LAK on r²SCAN geometries run on gallium zinc oxide (amorphous, 2 Ga per 1 Zn), Ga atom (neighbours O at 1.79, 1.89, 1.89 and 1.89 Å; nearest metal Ga at 2.84 Å; 4.25 Å from the defect) at an O vacancy (charge +1; the missing O was bonded to 3 Ga; nearest metals Ga at 1.8 Å, Ga at 1.9 Å, Ga at 2.7 Å, Ga at 3.4 Å and Zn at 3.4 Å) (remark: a learned potential made the glass; this form is never the stable one in HSE06) finished: s-channel spin population in the atom's projector augmented-wave sphere = 0.004 electrons, p spin population ρp inside the atom's PAW sphere = 0.004 electrons, d-orbital spin population in the atom's PAW sphere = 0.001 electrons
DFT (r2SCAN) run on gallium zinc oxide (amorphous, 1 Ga per 2 Zn), O atom (neighbours Ga at 1.83 Å (which has 3 O), Ga at 1.85 Å (4 O), Zn at 1.92 Å (4 O); 2.79 Å from the defect) at an O vacancy (charge +1; the missing O was bonded to 1 Ga and 3 Zn; nearest metals Ga at 1.6 Å, Zn at 2.0 Å, Zn at 2.2 Å, Zn at 2.3 Å and Zn at 3.2 Å) (remark: a learned potential made the glass; this form is never the stable one in HSE06) finished: s-channel spin population in the atom's projector augmented-wave sphere = 0.007 electrons, p spin population ρp inside the atom's PAW sphere = 0.039 electrons
LAK on r²SCAN geometries run on amorphous 3:1:2 indium-gallium-zinc oxide, Ga atom (neighbours O at 1.80, 1.82, 1.85 and 1.89 Å; nearest metal Zn at 2.84 Å; 2.59 Å from the defect) at interstitial H (charge 0; as H on metal; nearest metals Zn at 1.9 Å, In at 2.0 Å, Ga at 2.6 Å, In at 2.9 Å and Zn at 3.0 Å) (remark: a learned potential made the glass; the structure isn't a minimum in HSE06; this form is never the stable one in HSE06) finished: s-channel spin population in the atom's projector augmented-wave sphere = -0.002 electrons, p spin population ρp inside the atom's PAW sphere = -0.003 electrons, d-orbital spin population in the atom's PAW sphere = 0.000 electrons
LAK on r²SCAN geometries run on amorphous InGaZnO4 of low density (5.24 g/cm³), Ga atom (neighbours O at 1.80, 1.82, 1.91 and 1.92 Å; nearest metal In at 3.10 Å; 4.67 Å from the defect) at an O vacancy (charge +1; the missing O was bonded to 1 In, 1 Ga and 2 Zn; nearest metals In at 1.9 Å, Zn at 2.3 Å, Zn at 2.4 Å, Ga at 2.7 Å and Zn at 3.6 Å) (remark: a learned potential made the glass; this form is never the stable one in HSE06) finished: s-channel spin population in the atom's projector augmented-wave sphere = 0.004 electrons, p spin population ρp inside the atom's PAW sphere = 0.003 electrons, d-orbital spin population in the atom's PAW sphere = 0.001 electrons
DFT (r2SCAN) run on indium zinc oxide (amorphous, 1 In per 5 Zn), O atom (neighbours Zn at 1.82 Å (which has 3 O), Zn at 1.96 Å (4 O), Zn at 1.99 Å (5 O); 2.85 Å from the defect) with the most spin in its sphere at an O vacancy (charge +1; the missing O was bonded to 1 In and 4 Zn; nearest metals Zn at 2.0 Å, Zn at 2.0 Å, Zn at 2.0 Å, In at 2.5 Å and Zn at 2.7 Å) (remark: a learned potential made the glass; it may ionize in a larger cell; this form is never the stable one in HSE06) finished: s-channel spin population in the atom's projector augmented-wave sphere = 0.005 electrons, p spin population ρp inside the atom's PAW sphere = 0.086 electrons
HSE06 on r²SCAN geometries run on amorphous 1:2:1 indium-gallium-zinc oxide, O atom (neighbours Ga at 1.84 Å (which has 4 O), Zn at 2.02 Å (4 O), In at 2.19 Å (6 O), In at 2.46 Å (5 O); 2.84 Å from the defect) at an O vacancy (charge +1; the missing O was bonded to 1 In, 1 Ga and 1 Zn; nearest metals In at 1.9 Å, Zn at 2.0 Å, Ga at 2.7 Å, Zn at 3.4 Å and Ga at 3.5 Å) (remark: a learned potential made the glass; it may ionize in a larger cell; this form is never the stable one in HSE06) finished: s-channel spin population in the atom's projector augmented-wave sphere = 0.011 electrons, p spin population ρp inside the atom's PAW sphere = 0.049 electrons
LAK on r²SCAN geometries run on indium zinc oxide (amorphous, 2 In per 1 Zn), In atom (neighbours O at 2.06, 2.07, 2.10, 2.10 and 2.33 Å; H at 2.29 Å; nearest metal Zn at 3.19 Å; 2.17 Å from the defect) at an O vacancy holding two H (charge +1; as two H on metals; the missing O was bonded to 3 In and 1 Zn; nearest metals In at 2.2 Å, In at 2.2 Å, In at 2.5 Å, Zn at 2.6 Å and In at 3.3 Å) (remark: a learned potential made the glass; the structure isn't a minimum in HSE06; this form is never the stable one in HSE06) finished: s-channel spin population in the atom's projector augmented-wave sphere = -0.003 electrons, p spin population ρp inside the atom's PAW sphere = -0.003 electrons, d-orbital spin population in the atom's PAW sphere = 0.006 electrons
DFT (r2SCAN) run on non-crystalline Ga₂O₃, Ga atom (neighbours O at 1.86, 1.87, 1.91 and 1.92 Å; nearest metal Ga at 2.78 Å; 1.9 Å from the defect) at an O vacancy (charge +1; the missing O was bonded to 3 Ga; nearest metals Ga at 1.7 Å, Ga at 1.9 Å, Ga at 2.1 Å, Ga at 3.0 Å and Ga at 3.5 Å) (remark: a learned potential made the glass; this form is never the stable one in HSE06) finished: s-channel spin population in the atom's projector augmented-wave sphere = 0.017 electrons, p spin population ρp inside the atom's PAW sphere = 0.020 electrons, d-orbital spin population in the atom's PAW sphere = 0.010 electrons